At the BEEF-vdW level, cubic intermetallic Ti3Ru (#225) shows an energy per atom referenced to the Immm structure of 109.2 meV atom⁻¹.
At the PET-OMat-S (machine-learned potential) level, tetragonal lanthanum oxide (LaO2) (#141) shows an energy per atom referenced to the Immm structure of 355.3 meV atom⁻¹.